Calculated properties

We ran r2SCAN on r2SCAN+rVV10 geometries on intact adsorbed Al(NMe2)3 on hydroxylated α-Al2O3 (0001) facet with bridge-bonded OH at a surface concentration of 15.3/nm² (adsorption density 0.73 nm⁻²) and found that its shift of the vacuum level by the adsorbate (relative to the adsorbate-free surface) is 0.66 eV.